Computed values

- amorphous InGaZnO4 of low density (5.24 g/cm³), 24 In atoms, defect-free, quenched sample 2: DFT (r2SCAN) (remark: not checked against measurements; a learned potential made the glass) initial-state In 1s core-level shift (CLS) from the mean binding energy of all In sites, averaged over the 3 with 4 O nearest neighbours 0.27 eV, initial-state In 1s core-level shift (CLS) from the mean binding energy of all In sites, averaged over the 13 with 5 O nearest neighbours 0.00 eV, initial-state In 1s core-level shift (CLS) from the mean binding energy of all In sites, averaged over the 7 with 6 O nearest neighbours -0.08 eV